Crystal, Case, Functional, Highest force resisting the escape of O from the surface [eV/Å], Vertical rise Δz of O at maximum force [angstrom], Polar angle of the outgoing velocity as the O comes free [degrees], Kinetic energy of O parallel to the surface at the moment of escape [eV], Slab KE as O clears the surface [eV], Largest slab-atom displacement at the moment the ejected O comes clear [angstrom]
clean Al(111) + 3.6 O/nm², "recoil ejection of O from the surface, outward normal impulse on an outermost oxygen atom bound to the surface via 3 aluminum neighbors, recoil energy 9.299 eV, one trajectory in a 0.83 nm² simulation cell at 0 K", r²SCAN molecular dynamics, 5.14, 0.98, 7, 0.01, 0.34, 0.71